Calculated properties

| Compound | Case | Theory | Fe–Cl Wiberg bond index |
|---|---|---|---|
| [FeCl4]⁻(aq) | tetrahedral, sextet | ωB97M-V/SMD//B3LYP-D4 with no outer waters | 0.56 |